First-principles data

formula & symmetry & case & theory & remark & result & experiment \\
\hline
rutile TiO₂ & P4₂/mnm & - & Buckingham (force field) & without LO-TO splitting & highest zone-center phonon frequency 870 cm⁻¹ & highest zone-centre phonon 826 cm⁻¹ (rutile, Raman-active B2g mode) \\
ordered W₀.₇₅Mo₀.₂₅STe & Pm & uniaxial [010] strain of +2% & r²SCAN+D3(BJ) & - & longest distance from Te to its first shell of neighbours 2.766 Å; mean transverse strain -0.698 % & - \\
SnSi11 & P3m1 & -2.25% biaxial strain in the (0001) plane, other dimensions held & r2SCAN meta-GGA & - & mean distance to the nearest neighbour 2.343 Å; shortest distance from Si to its first shell of neighbours 2.325 Å; longest distance from Si to its first shell of neighbours 2.565 Å & - \\
Li₂VO₃ & Cc & - & DFT (PBEsol) & - & largest spin moment on one atom 0.989 μB & - \\
beta′-AuZn & - & (001) plane strained biaxially by -1.2% & PBEsol+SOC & - & calculated band gap 0.0 eV & unstrained AuZn (CsCl type, Pm-3m): band gap 0 eV (a metal, no gap) \\
SnGe & P3m1 & +1% biaxial strain in the (0001) plane & r2SCAN meta-GGA & - & lattice constant a 4.360 Å; lattice constant c 14.27 Å; density 5.410 g/cm³; mean distance to the nearest neighbour 2.613 Å; shortest distance from Ge to its first shell of neighbours 2.494 Å; longest distance from Ge to its first shell of neighbours 2.667 Å & - \\
Ba₂SnTiO₆ & P4mm & - & DFT (PBEsol) & - & mean electron effective mass 0.51 electron masses & - \\
ordered GaP₀.₂₅As₀.₇₅ & Pc & (010) plane strained biaxially by +1% & GFN1-xTB (tight binding) & - & volume 24 Å³ per atom & - \\